Computed values

- W2CrAlO8 (P2/c): r²SCAN+U rms displacement at 298 K (W, a) 0.051 Å, rms displacement at 298 K (W, b) 0.052 Å, rms displacement at 298 K (W, c) 0.050 Å, rms displacement at 298 K (O, a) 0.065 Å, rms displacement at 298 K (O, b) 0.067 Å, rms displacement at 298 K (O, c) 0.068 Å
- Ta2SrBaO7 (Immm): DFT-r2SCAN rms displacement at 298 K (Ba, a) 0.079 Å, rms displacement at 298 K (Ba, b) 0.081 Å, rms displacement at 298 K (Ba, c) 0.105 Å, rms displacement at 298 K (Sr, a) 0.077 Å, rms displacement at 298 K (Sr, b) 0.082 Å, rms displacement at 298 K (Sr, c) 0.091 Å
- Li2WO6Te (P2_1/c): DFT-r2SCAN rms displacement at 298 K (Li, a) 0.121 Å, rms displacement at 298 K (Li, b) 0.128 Å, rms displacement at 298 K (Li, c) 0.123 Å, rms displacement at 298 K (W, a) 0.071 Å, rms displacement at 298 K (W, b) 0.079 Å, rms displacement at 298 K (W, c) 0.079 Å
- ordered Ga0.5Al0.5P (R3m): DFT-r2SCAN rms displacement at 298 K (Ga, c) 0.084 Å, rms displacement at 298 K (Ga, perpendicular to c) 0.084 Å, rms displacement at 298 K (Al, c) 0.083 Å, rms displacement at 298 K (Al, perpendicular to c) 0.084 Å, rms displacement at 298 K (P, c) 0.079 Å, rms displacement at 298 K (P, perpendicular to c) 0.079 Å
- Ru4MnBa10O20 (I4/mmm): r²SCAN+U rms displacement at 298 K (Ba, c) 0.073 Å, rms displacement at 298 K (Ba, perpendicular to c) 0.081 Å, rms displacement at 298 K (Mn, c) 0.062 Å, rms displacement at 298 K (Mn, perpendicular to c) 0.061 Å, rms displacement at 298 K (Ru, c) 0.059 Å, rms displacement at 298 K (Ru, perpendicular to c) 0.055 Å
- Sr2OI2 (Ibam): r²SCAN+rVV10 rms displacement at 298 K (I, a) 0.163 Å, rms displacement at 298 K (I, b) 0.142 Å, rms displacement at 298 K (I, c) 0.135 Å
- ScNaCl4 (Pbcn): r²SCAN+rVV10 rms displacement at 298 K (Cl, a) 0.162 Å, rms displacement at 298 K (Cl, b) 0.151 Å, rms displacement at 298 K (Cl, c) 0.152 Å
- Ba5Os3O15Cl (P63cm): DFT-r2SCAN rms displacement at 298 K (O, c) 0.126 Å, rms displacement at 298 K (O, perpendicular to c) 0.116 Å
- Eu2PI (R-3m): r²SCAN+rVV10 rms displacement at 298 K (Eu, c) 0.101 Å, rms displacement at 298 K (Eu, perpendicular to c) 0.101 Å, rms displacement at 298 K (P, c) 0.109 Å, rms displacement at 298 K (P, perpendicular to c) 0.095 Å, rms displacement at 298 K (I, c) 0.105 Å, rms displacement at 298 K (I, perpendicular to c) 0.116 Å
- ScBiSr2O6 (P2_1/c): DFT-r2SCAN rms displacement at 298 K (Sr, a) 0.084 Å, rms displacement at 298 K (Sr, b) 0.088 Å, rms displacement at 298 K (Sr, c) 0.085 Å, rms displacement at 298 K (Bi, a) 0.054 Å, rms displacement at 298 K (Bi, b) 0.054 Å, rms displacement at 298 K (Bi, c) 0.054 Å
- NH4I (P4/nmm): r²SCAN+rVV10 rms displacement at 298 K (N, c) 0.175 Å, rms displacement at 298 K (N, perpendicular to c) 0.169 Å, rms displacement at 298 K (H, c) 0.236 Å, rms displacement at 298 K (H, perpendicular to c) 0.231 Å, rms displacement at 298 K (I, c) 0.156 Å, rms displacement at 298 K (I, perpendicular to c) 0.158 Å
- ZnAsF5 (C2/c): DFT-r2SCAN rms displacement at 298 K (Zn, a) 0.139 Å, rms displacement at 298 K (Zn, b) 0.145 Å, rms displacement at 298 K (Zn, c) 0.102 Å, rms displacement at 298 K (As, a) 0.159 Å, rms displacement at 298 K (As, b) 0.106 Å, rms displacement at 298 K (As, c) 0.120 Å
- Al2BaTe2Se2 (Cccm): r²SCAN+rVV10 rms displacement at 298 K (Te, a) 0.104 Å, rms displacement at 298 K (Te, b) 0.108 Å, rms displacement at 298 K (Te, c) 0.136 Å, rms displacement at 298 K (Se, a) 0.114 Å, rms displacement at 298 K (Se, b) 0.134 Å, rms displacement at 298 K (Se, c) 0.113 Å
- vanadium antimonate (P2_1/c): DFT-r2SCAN rms displacement at 298 K (O, a) 0.070 Å, rms displacement at 298 K (O, b) 0.074 Å, rms displacement at 298 K (O, c) 0.070 Å
- SmRbSe2 (R-3m): r²SCAN+rVV10 rms displacement at 298 K (Rb, c) 0.115 Å, rms displacement at 298 K (Rb, perpendicular to c) 0.135 Å, rms displacement at 298 K (Sm, c) 0.103 Å, rms displacement at 298 K (Sm, perpendicular to c) 0.090 Å, rms displacement at 298 K (Se, c) 0.099 Å, rms displacement at 298 K (Se, perpendicular to c) 0.098 Å
- NiSrGe2 (Cmcm): DFT-r2SCAN rms displacement at 298 K (Sr, a) 0.085 Å, rms displacement at 298 K (Sr, b) 0.086 Å, rms displacement at 298 K (Sr, c) 0.085 Å, rms displacement at 298 K (Ni, a) 0.095 Å, rms displacement at 298 K (Ni, b) 0.087 Å, rms displacement at 298 K (Ni, c) 0.085 Å